Calculated properties

- Ag at the Σ11 (113)[1-10] symmetric tilt grain boundary in fcc Ir, one solute atom per 0.86 nm²: r²SCAN (remark: only its sign was checked against measurements) ΔW_sep per solute atom (Rice-Wang), solute at the most stable site of either fracture surface, negative for embrittlement -1.63 eV, areal change in separation energy caused by the solute, for the most favorable site on either fracture surface -0.30 J/m²